{"compound": "Ni2RhTe6", "space_group": "P-31m", "system": "(11-20) facet, thickness t = 10.1 Å", "method": "HSE06 hybrid DFT", "work function φ [eV]": 4.94}
{"compound": "Au8Hf2Zn", "space_group": "Immm", "system": "(001) facet, thickness t = 12.7 Å", "method": "DFT (PBEsol)", "work function φ [eV]": 4.25}